| Formula | Symmetry | Functional | Remark | Result |
|---|---|---|---|---|
| C6H6I2N2O | P-1 | r2SCAN+rVV10 | - | single-crystal elastic constant C24 3.4 GPa; single-crystal elastic constant C25 -2.6 GPa; single-crystal elastic constant C26 -0.8 GPa; single-crystal elastic constant C34 23.5 GPa; single-crystal elastic constant C35 -15.2 GPa; single-crystal elastic constant C36 -8.1 GPa |
| Hf3Cu2In3 | P-62m | DFT (r2SCAN) | - | Hf 5d projected DOS at the Fermi level (states/eV per Hf atom) 1.17; Cu 3d projected DOS at the Fermi level (states/eV per Cu atom) 0.21; In 5s projected DOS at the Fermi level (states/eV per In atom) 0.008; In 5p projected DOS at the Fermi level (states/eV per In atom) 0.16 |
| Ba3Ga4O9 | P-1 | DFT (r2SCAN) | - | average atomic basin volume of barium from Bader analysis 26.4 Å³; average atomic basin volume of gallium from Bader analysis 9.1 Å³; average atomic basin volume of oxygen from Bader analysis 16.9 Å³ |
| NiTe2 | P63mc | r2SCAN+rVV10 | metallic, and in good metals electrons carry most of the heat | ratio of bulk modulus to shear modulus 3.30; longitudinal sound velocity vL 3.03 km/s; transverse wave speed cT 1.41 km/s; Debye velocity 1.59 km/s; Debye temperature θD 165 K; minimum phonon thermal conductivity 0.40 W/(m K) |